W2Ru5Ir [I4/mmm], 99Ru Mössbauer spectrum by r2SCAN meta-GGA => mean isomer shift against Ru metal 0.00 mm/s